First-principles data

Ni₂Al₃ [P-3m1, trigonal], W impurity, Δμi ≤ 0 and vacancy E_f ≥ 0 as the only bounds on the rich limits, no limits from other compounds / optB86b-vdW on r²SCAN geometries (remark: the same calculation in r2SCAN missed its lab check; this route is in doubt) / equilibrium activation energy of diffusion by Ni vacancies, from its most stable site (Ni-rich): 5.69 eV / equilibrium activation energy of diffusion by Ni vacancies, from its most stable site (Al-rich): 1.96 eV